Calculated properties

Within r²SCAN, Bi-site P (site 6 of 6) in triclinic AlBi2Ga (P1, no. 1) (1 in 12) is found to have a substitution energy of -0.78 eV.
Within GGA-PBEsol, O substituting for Cl (site 3 of 3) in Cs5RbCl6 (P-3m1) (1 in 18) is found to have a substitution energy of 3.16 eV.
Ga substituting for Si in diamond cubic Si (Fd-3m) (1 in 54) was studied in GGA-PBE (remark: doubtful), where its substitution energy equals 0.76 eV.
Within GGA-PBE, Au substituting for Zn in BeZnSe2 (I-42d) (1 in 8) is found to have a substitution energy of 2.18 eV.
In-site Sc in cubic InRu (Pm-3m, no. 221) (1 in 16) was studied in GGA-PBEsol, where its substitution energy equals -1.70 eV.
O-site Cl (next to 2 Cd and 4 Mg) in tetragonal CdMg2O4Zn (P4/mmm, no. 123) (1 in 16) was studied in r2SCAN+D3(BJ)-ATM, where its substitution energy equals 4.52 eV.
P-site C in trigonal gallium monophosphide (P3m1, no. 156) (1 in 18) was studied in GGA-PBE (remark: doubtful), where its substitution energy equals 2.65 eV.
Within GGA-PBE, Hg-site Au in rhombohedral CdHgTe2 (R3m, no. 160) (1 in 7) is found to have a substitution energy of 0.62 eV.